A Si dangling bond (backed by three Si, a model of the Pb1 centre) with Al in place of the Si near the interface of Si4O5N2/Si(001) interface (1.1 angstroms inside the silicon from interface 2) was studied in HISS (remark: one site in one model; a hybrid's energy for a metal is a doubtful reference; not checked against measurements), where its passivation reaction energy (negative if exothermic) exchanging atoms with fcc Al and Si (Fermi level at mid-gap of Si) equals -0.18 eV.